DFT results

When a neutral Ge vacancy (4-fold site) in Ge4N4OS [Cm] (30-atom cell) is calculated with DFT (LDA), the mean outward relaxation of the nearest neighbours around the defect is -0.005 Å and the largest displacement magnitude among host-lattice atoms is 0.246 Å.
We ran DFT (PBEsol) on neutral As_Sb (site 1 of 2) in As3 In5 Sb2 [Cm, monoclinic] (30-atom cell) and found that its mean outward relaxation of the nearest neighbours around the defect is -0.136 Å and its largest displacement magnitude among host-lattice atoms is 0.139 Å.
When neutral Se_Pd in pyrite PdSe₂ (24-atom cell) is calculated with DFT (PBEsol), the mean outward relaxation of the nearest neighbours around the defect is 0.145 Å and the largest displacement magnitude among host-lattice atoms is 0.146 Å.
We ran DFT (PBE) on neutral V_Ta in Ru2 Ta1 Ti1 [Fm3̄m, cubic] (32-atom cell) and found that its mean outward relaxation of the nearest neighbours around the defect is 0.006 Å and its largest displacement magnitude among host-lattice atoms is 0.106 Å.